Computed values

H adsorbed on clean Ru(0001), coverage 15.9 nm⁻² (0.76 nm² surface cell) was studied in RPBE//r2SCAN+rVV10 (remark: r2SCAN+rVV10 missed its lab check on level shifts), where its work function equals 4.84 eV and its change in work function from the unmodified surface equals 0.04 eV.